Computed values

According to PET-MAD, by classical dynamics at 300 K, Lu2O2(CN2) (P-3m1) (temperature: 1600) has a linear CTE at 300 K (MD, universal potential) of 9.8 ppm/°C.